Calculations on In2AlGa3N6 [P1] with PBEsol yield an electron effective mass m* of 0.15 mₑ.

Calculations on RbKPtCl6 [F-43m, no. 216] with PBE yield an electron effective mass m* of 0.68 mₑ.

Calculations on HfSiC2 [P3m1, no. 156] with WC yield an electron effective mass m* of 0.32 mₑ.

With PBE+D3(BJ), we obtain for ordered In0.25Ga0.75Se0.25S0.75 [P3m1, no. 156] an electron effective mass m* of 0.17 mₑ.

Calculations on SnPtS2Se2 [Pm, no. 6] with PBE+D3(BJ) (remark: doubtful: the gap is so narrow that the bands may be inverted) yield an electron effective mass m* of 0.66 mₑ.

Calculations on an ultrathin sheet of Hf3SSe5 [R3, no. 146] (number of layers: 1) with rSCAN yield an electron effective mass m* of 0.38 mₑ.

With PBE, we obtain for ordered Cs0.5Rb0.5NiCl3 [P-6m2, no. 187] (remark: doubtful) an electron effective mass m* of 3.53 mₑ.

With SCAN, we obtain for ZrSn3Si4S2O14 [Pm, no. 6] an electron effective mass m* of 0.41 mₑ.

With PBE, we obtain for ordered Na0.5Li0.5Se0.25S0.75 [P3m1, no. 156] an electron effective mass m* of 0.42 mₑ.

With r²SCAN, we obtain for Cd3SSe2 [Cmc21, no. 36] an electron effective mass m* of 0.11 mₑ.

With rev-vdW-DF2, we obtain for an ultrathin sheet of ordered InTe0.5Se0.5 [Cm, no. 8] (number of layers: 1) an electron effective mass m* of 0.16 mₑ.

Calculations on In2AlPSb2 [Cm, no. 8] with PBE+D3(BJ) yield an electron effective mass m* of 0.04 mₑ.

Calculations on Cs2SnBrCl2I3 [Cm] with PBE yield an electron effective mass m* of 0.39 mₑ.

With PBE, we obtain for ordered InGa0.5Al0.5O3 [Cm, no. 8] an electron effective mass m* of 0.22 mₑ.

Calculations on Cd4ZnHgTe6 [Pm, no. 6] with PBEsol+D3 yield an electron effective mass m* of 0.05 mₑ.

Calculations on ordered Na0.75Li0.25C [Pmm2, no. 25] with PBE yield an electron effective mass m* of 0.81 mₑ.

Calculations on SnSiO4 [P21] with BLYP (remark: doubtful: it relaxed to a cell whose proportions differ from the given one's by over 8%) yield an electron effective mass m* of 0.58 mₑ.

With LDA, we obtain for Sn2Pb5GeTe2Se6 [Cm] (remark: doubtful) an electron effective mass m* of 0.18 mₑ.

With BLYP+D3, we obtain for an ultrathin sheet of ZnPS3 [C2/m, no. 12] (2 ML) an electron effective mass m* of 0.26 mₑ.

Calculations on Ge2CO2 [I-4m2, no. 119] with LAK (remark: doubtful: differences from other cells or methods may come from unequal k-meshes, smearings or other settings) yield an electron effective mass m* of 0.29 mₑ.

Calculations on GaAl5Sb2As4 [Pmm2, no. 25] with PBE yield an electron effective mass m* of 0.09 mₑ.

Calculations on ordered Pb2AlTa0.5Nb0.5O6 [I4/mmm, no. 139] with PBEsol (remark: doubtful) yield an electron effective mass m* of 0.42 mₑ.

With LDA, we obtain for HfSnGeSiO8 [P-1, no. 2] an electron effective mass m* of 0.37 mₑ.

Calculations on Li3NbTe4 [P-43m, no. 215] with PBE yield an electron effective mass m* of 1.18 mₑ.